First-principles data

* ScCl adsorbed on Al/Sc-terminated Al3Sc(111) precovered with 12.1 N per nm², 1.16 nm² cell: rev-vdW-DF2 (remark: the surface itself rearranges; the layer has a lower arrangement that the search missed; may include a further rebuilding of the surface) d_min(Sc_ads-Sc_surf) 2.75 angstrom, shortest adsorbate-to-substrate Sc–Al bond distance 3.00 angstrom, shortest adsorbate-to-substrate Cl–Al bond distance 2.45 angstrom, length of the Sc–Cl bond in the adsorbed state 2.53 angstrom